DFT results

Task: estimate the MACE-MPA-0 (machine-learned potential) result for CaMgLa2O5 [Immm].
Answer: lowest zone-centre optic mode frequency (negative when imaginary) -162.1 cm-1

Task: estimate the AM05 result for Ag6Cu [R-3].
Answer: DOS within ~0.2 eV of E_F 0.264 states/eV per atom

Q: What does PBEsol give for Tl2RuCl2Br4 [#12] (-2.25% biaxial strain in the (010) plane)?
A: The net magnetic moment μ is 0.22 μB/atom.

Q: What does PBEsol give for Al2TeS [P4/mmm]?
A: The cell volume per atom is 21.0 Å3/atom.

Task: estimate the HSE06 result for InB2N3 [#176] (at 2 GPa).
Answer: calculated electronic band gap 2.85 eV

Q: What does LDA give for AlMoIrRh [Pmmm]?
A: The calculated electronic band gap is 0.00 eV.

Q: What does optB88-vdW give for TaAgCu [#129] (remark: doubtful: it includes the strain energy of another functional's geometry)?
A: The heat of formation is 0.06 eV atom⁻¹.

Q: What does SCAN give for Ta2NbSbO10 [#8]?
A: The calculated electronic band gap is 2.66 eV.

Q: What does HLE17 give for TaCo [#123] (remark: not the ground state)?
A: The net magnetic moment μ is 0.93 μB/atom.

Task: estimate the HSE06+D3 result for NaHO [#129].
Answer: calculated direct band gap 5.211 eV and median optical excitation energy 13.09 eV

Q: What does PET-OMat-S (machine-learned potential) give for MnCoPd2Ni8 [#2] (+0.8% biaxial strain in the (001) plane)?
A: The elastic strain energy is 1.493 meV/atom and the mean in-plane stress σ_∥ (positive = tensile) is 2.508 GPa.

Task: estimate the r²SCAN+rVV10 result for PdSiSe3 [C2/m] (-1% uniaxial strain along [100]).
Answer: average electron effective mass 0.38 m_0

Task: estimate the SevenNet-l3i5 (machine-learned potential) result for Mn3CP [#63] (remark: doubtful: it relaxed to a cell whose proportions differ from the given one's by over 8%).
Answer: heat of formation -0.35 eV atom⁻¹

Q: What does WC give for GeSi12C [#160] (+1.5% biaxial strain in the (0001) plane)?
A: The calculated electronic band gap is 0.00 eV.

Q: What does SevenNet-l3i5 (machine-learned potential) give for Rb2ZnCl2Br2 [I4/mmm]?
A: The lowest zone-centre optic mode frequency (negative when imaginary) is -54.65 cm-1.

Task: estimate the MACE-MPA-0 (machine-learned potential) result for Pd3B2 [Imma].
Answer: lowest zone-centre optic mode frequency (negative when imaginary) 40.54 cm-1